InGaZnO4 (P2/m), N on O's site next to a vacancy of O, Ga and Zn ordered in rows, charge -1, on the O site with 2 Ga at 1.88 to 2.15 Å and 2 Zn at 1.97 Å and the O site with 2 Ga at 1.90 Å and 2 Zn at 1.99 to 2.34 Å, atom: N with 2 Ga at 1.86 to 1.90 Å and 2 Zn at 1.95 to 2.03 Å, part of the defect; r2SCAN meta-GGA; N Bader charge q (ground state): -1.55 e
α-cristobalite SiO2(101) surface with a single-silanol density of 4.9 nm⁻², reaction O-SiH3* + H2O + H2O → O-SiH2(OH)* + H2 + H2O (co-reactant's ligand exchange; following O-H* + SiH3(NiPr2) → O-SiH3* + HNiPr2; the grafted Si is bonded to one O of the surface), 1.63 nm² cell; transition-state theory on ωB97M-V//r2SCAN+rVV10 with a CCSD(T) cluster correction (remark: r2SCAN+rVV10 missed its lab check on barriers; a higher saddle may lie on the way); log10 k (s⁻¹) for barrier crossing from the adsorbed state, 100 °C: -8.2; log10 k (s⁻¹) for barrier crossing from the adsorbed state, 200 °C: -4.1; log10 k (s⁻¹) for barrier crossing from the adsorbed state, 300 °C: -1.5; log10 k (s⁻¹) for barrier crossing from the adsorbed state, 400 °C: 0.3